| Formula | Space group | System | Theory | Remark | Result |
|---|---|---|---|---|---|
| β-Ga2O3 | C2/m | Cl on O's site next to Mg on Ga's site, in its lowest form at each charge | r2SCAN | not checked against measurements | lowest principal value of the elastic dipole (positive if it expands the crystal) (charge 0) 11.8 eV; middle principal value of the elastic dipole (positive if it expands the crystal) (charge 0) 13.2 eV; highest principal value of the elastic dipole (positive if it expands the crystal) (charge 0) 16.7 eV |
| layered hexagonal (held flat) AlN with Y on 8.33% of the cation sites | - | clamped to the wurtzite phase's (0001) plane at -3% biaxial strain, one quasi-random Al44Y4N48 cell | r2SCAN | not checked against measurements | energy relative to the wurtzite film 605.8 meV per formula unit |
| sinoite (Si₂N₂O) | - | vanadium atom occupying a silicon lattice site, charge 0, spin 1/2, about C1 symmetry, nucleus: N with 2 Si at 1.71 to 1.72 Å and 1 V at 1.84 Å, 1.84 Å from the atom with the most spin | r2SCAN on HSE06 geometries | the sign means little, as η is near 1 | quadrupole coupling eQVzz/h of ¹⁴N 0.61 MHz |
| gas-phase insertion reaction of SiHCl with Al(CH₃)₂Cl giving Al(SiHCl₂)(CH₃)₂ | - | - | r2SCAN-D4//ωB97X-D3(BJ) | - | reaction enthalpy at 298 K -130.0 kJ/mol |
| cubic La2O3 | Ia-3 | interstitial Ru, with the pure elements as reservoirs | HSE06 | a lower state may be missing; an unsure finite-size correction; a hybrid suits this metal reservoir poorly; not checked against measurements | formation energy with Fermi level at valence band top (charge +5) -6.75 eV |
| single Sn atom on freestanding 1H-WSe₂ monolayer with two adjacent Se column vacancies (four Se atoms missing) | - | - | rev-vdW-DF2 on r2SCAN+rVV10 geometries | not checked against measurements; leaving the opening costs more | barrier to pass through the sheet from where it lands 1.57 eV; barrier to pass through the sheet from its deepest site 1.62 eV |
| monoclinic HfO₂ | P2₁/c, No. 14 | C(O)–Sc(Hf) pair, charge +1, spin 1, on the O site with 3 Hf at a mean 2.08 Å, about C1 symmetry, nucleus: O with 3 Hf at 2.05 to 2.12 Å, 2.74 Å from the atom with the most spin | PBEsol on HSE06 geometries | the ground state is unsure | isotropic ¹⁷O hyperfine coupling a -6.18 MHz; axial ¹⁷O hyperfine coupling b (A∥ = a + 2b) -4.08 MHz; net spin on the atom (in its Voronoi cell) 0.056 electrons |
| rutile MgF₂ | P4₂/mnm, No. 136 | Arᵢ defect | DD-RSH-CAM | this charge state isn't settled | distance from the Ar atom to its nearest neighbour, F (charge 0) 2.37 Å |
| SiHI₃/HfSi(210) (Si termination, lattice parameters b < c < a) | - | - | rev-vdW-DF2 | this method missed its lab check on binding energies; an adsorbate has partly split; some starts fell apart, so it may be short-lived | harmonic free energy of adsorption at 10 Pa (200 °C) -1.20 eV; harmonic free energy of adsorption at 10 Pa (300 °C) -0.93 eV; harmonic free energy of adsorption at 10 Pa (400 °C) -0.67 eV |
| hydroxylated rutile SnO₂ (110) surface with terminal and bridging OH densities of 4.7 and 4.7 nm⁻² respectively | - | reaction O-H* + SiH3(NiPr2) → O-SiH3* + HNiPr2 (first ligand exchange), lateral cell area of 1.29 nm² | RPBE//r2SCAN+rVV10 | not checked against measurements; other bonds change too; sensitive to the slab's thickness; the by-product is still bonded | reaction energy (from the separated reactants to the adsorbed products, before desorption) 0.77 eV; desorption energy of the gaseous product -1.27 eV |
| elementary step Ir(1,5-cyclooctadiene)(cyclopentadienyl)* + O* → Ir(cyclo[CCH₂CH₂CHCHCH₂CH₂CH])(cyclopentadienyl)* + OH* over Ir(211) | - | cod: 1,5-cyclooctadiene | harmonic transition-state theory on r2SCAN+rVV10//rev-vdW-DF2 | the same calculation in rev-vdW-DF2 missed its lab check on barriers; the barrier may be far too high, as the path may not begin at the reactant's lowest pose | log10 of the backward rate constant in s⁻¹ (300 °C, per site at unit coverages) -20.3 |
| Si₃N₄/Si(111) stack | - | N vacancy (charge -1; 1.2 Å into the amorphous Si3N4 from the interface; nearest its centre are Si at 1.6 Å, Si at 1.7 Å and Si at 2.1 Å) in a stack | PBEsol on HSE06 geometries | atoms' shifts narrowly missed their lab check; one small model of the interface | initial-state N 1s binding-energy shift caused by the defect (one atom 3.0 Å from the defect's centre, the lower in value of 2 sorts there) -0.26 eV; initial-state N 1s binding-energy shift caused by the defect (one atom 3.0 Å from the defect's centre, the higher in value of 2 sorts there) -0.09 eV; initial-state Si 2p binding-energy shift caused by the defect (one atom 3.1 Å from the defect's centre) -0.11 eV; initial-state N 1s binding-energy shift caused by the defect (one atom 3.2 Å from the defect's centre) -0.59 eV; initial-state Si 2p binding-energy shift caused by the defect (mean over 2 atoms 3.4 Å from the defect's centre) -0.12 eV; initial-state N 1s binding-energy shift caused by the defect (one atom 3.5 Å from the defect's centre, the lower in value of 2 sorts there) -0.60 eV |
| Si cluster model Si(SiH₃)₃-H undergoing Si-H oxidation by H₂O₂ in water | - | alternative to the lowest reaction path found, via single-step oxidation, 2 extra explicit waters, c(etchant) = 1 mol/L | PBE0-D3(BJ)/SMD//B3LYP-D4 | this method missed its lab check; a closed shell was kept, though an open one is lower | Gibbs energy barrier at 25 °C (largest rise from the reactants or any minimum reached first) 137.1 kJ/mol |
| IrCl(CO)₃ + (CH₃)₂NNH₂ → Ir(CH₃N(CH₃)NH)(CO)₃ + HCl (protonolysis, gas phase) | - | - | ωB97X-D3(BJ) | - | Ir-Cl distance (reacting bond in the first reactant) 2.33 Å; Ir-Cl Mayer bond order (reacting bond in the first reactant) 0.75; Hirshfeld charge on the Ir in the first reactant 0.00 e; H-N distance (reacting bond in the second reactant) 1.01 Å; H-N Mayer bond order (reacting bond in the second reactant) 0.99 |
| wet-etch cleavage of the Si–As linkage in SiF₃–AsH₂ by HF₂⁻ in aqueous solution, a cluster model for arsenic-doped silicon | - | 1 M etchant, 3 more waters treated explicitly, associative channel | LC-ωPBE-D3(BJ)/SMD//B3LYP-D4 | this method missed its lab check; no saddle was found, so a constrained structure stands in for it | Gibbs energy of the first transition state relative to the separated reactants (Si-F forms, 25 °C) 34.2 kJ/mol |
| the gas-phase oxidative addition CuCl + HBr → CuHBrCl | - | - | ωB97M-V//ωB97X-D3(BJ) | - | Eckart tunneling factor at the highest transition state (100 °C, triplet path) 1.1; Eckart tunneling factor at the highest transition state (200 °C, triplet path) 1.1; Eckart tunneling factor at the highest transition state (300 °C, triplet path) 1; Eckart tunneling factor at the highest transition state (400 °C, triplet path) 1 |